Computed values

NO2IrF6 [P2/m, #10] by r²SCAN+rVV10 -> cell volume per atom 12.4 Å³/atom